DFT-r2SCAN gives beryllium at the nickel position in nickel aluminate (space group I41/amd, No. 141) (1 in 4) a spin polarisation near the Fermi level of -99.98 %, a net spin moment of the cell of 6 μB and a largest spin moment on one atom of 1.678 μB.

DFT-PBEsol predicts that Ti substituting for Mn in L12 MnPt3 (space group Pm-3m) (1 in 8) has a spin polarisation near the Fermi level of 33.42 %, a net spin moment of the cell of 29.33 μB and a largest spin moment on one atom of 3.782 μB.

DFT-HSE06 gives the (11-20) facet of Co2Cu3Ni (space group P3m1, No. 156) (4.9 Å film) (remark: doubtful) a spin polarisation near the Fermi level of 12.49 %.

DFT-r2SCAN predicts that Ba3Fe2InO9 (space group P-3m1, No. 164) (remark: doubtful) has a spin polarisation near the Fermi level of 52.43 %.

BEEF-vdW gives a freestanding sheet of Cl6HgIr (space group C2, No. 5) (2 layers) a spin polarisation near the Fermi level of -63.01 % and a largest spin moment on one atom of 0.546 μB.

HISS predicts that the (100) facet of Au2EuGe2 (space group I4/mmm, No. 139) (8.8 Å film) has a spin polarisation near the Fermi level of 0.09 % and a largest spin moment on one atom of 6.997 μB.

DFT-r2SCAN gives the (110) facet of CoRh (space group I41/amd, No. 141) (5.1 Å film) (remark: doubtful) a spin polarisation near the Fermi level of -63.11 %.

DFT-r2SCAN predicts that ruthenium at the magnesium position in spinel MgO4V2 (1 in 4) (remark: not the ground state) has a spin polarisation near the Fermi level of 86.85 %, a net spin moment of the cell of 18 μB and a largest spin moment on one atom of 1.664 μB.

DFT-HSE06 gives a neutral vacancy on the cobalt sublattice (next to 2 Ag, 4 Co and 6 Cu) in Ag2Co3Cu3 (space group Cm, No. 8) (24-atom cell) (remark: doubtful: the cells may be in different spin or electronic states, so their differences needn't come from the stated change) a spin polarisation near the Fermi level of -19.67 %, a net spin moment of the cell of 15.53 μB and a largest spin moment on one atom of 2.062 μB.

DFT-PBEsol predicts that Co2CuAg4Al (space group P4mm) (remark: doubtful) has a spin polarisation near the Fermi level of -35.37 %.

r²SCAN+rVV10 gives a neutral indium-on-chromium antisite defect in Br2CrFIn (space group P4/mmm, No. 123) (30-atom cell) (remark: doubtful) a spin polarisation near the Fermi level of 64.16 %.

DFT-r2SCAN predicts that AuErSn (space group P63mc, No. 186) has a spin polarisation near the Fermi level of -94.24 % and a largest spin moment on one atom of 2.827 μB.

vdW-DF-C09 predicts that the (100) facet of KMnTe2 (space group I-4m2, No. 119) (6.4 Å film) (remark: doubtful) has a spin polarisation near the Fermi level of 36.58 %.

DFT-PBEsol gives the (110) facet of CuFePd3 (space group Cmcm, No. 63) (7.6 Å film) (remark: doubtful) a spin polarisation near the Fermi level of -50.89 %.

r²SCAN+rVV10 predicts that the (110) facet of CoIrScSn (space group F-43m, No. 216) (4.4 Å film) has a spin polarisation near the Fermi level of -2.23 % and a largest spin moment on one atom of 1.456 μB.

HISS predicts that the (010) facet of Ag2Au8Cr (space group P-1, No. 2) (9.8 Å film) (remark: not the ground state) has a spin polarisation near the Fermi level of 9.12 % and a largest spin moment on one atom of 4.210 μB.

DFT-PBEsol gives a thin film exposing the (110) face of BaCaZn (about 11 Å thick, with Eu for the outermost Ba) a spin polarisation near the Fermi level of 9.37 % and a largest spin moment on one atom of 6.952 μB.

DFT-PBEsol predicts that the (001) facet of Er2Mg (space group I4/mmm, No. 139) (13.2 Å film) has a spin polarisation near the Fermi level of -83.71 % and a largest spin moment on one atom of 2.394 μB.

AM05 gives manganese at the molybdenum position in cubic BaMoO3 (1 in 8) (remark: doubtful) a spin polarisation near the Fermi level of 12.59 %.

DFT-PBEsol predicts that the (11-20) facet of Ag3Co4Ir (space group P3m1, No. 156) (4.0 Å film) (remark: doubtful) has a spin polarisation near the Fermi level of -43.43 %.

DFT-HSE06 gives a neutral Ti vacancy (site 2 of 3) in HfTi3VN5 (space group Cm) (30-atom cell) a spin polarisation near the Fermi level of -56.94 % and a largest spin moment on one atom of 1.753 μB.

DFT-r2SCAN predicts that aluminum at the iron position in a sheet of Fe2Ga2S5 (1 in 8) (remark: not the ground state) has a spin polarisation near the Fermi level of -93.43 %, a net spin moment of the cell of 27 μB and a largest spin moment on one atom of 3.476 μB.

GAM gives the (100) facet of KPrTe4 (space group P4/nbm, No. 125) (10.2 Å film) (remark: doubtful: differences from other cells or methods may come from unequal k-meshes, smearings or other settings) a spin polarisation near the Fermi level of 80.70 %.

DFT-PBEsol predicts that the (110) facet of FeGa4Rh5 (space group P4/mmm, No. 123) (4.2 Å film) (remark: doubtful) has a spin polarisation near the Fermi level of -14.51 %.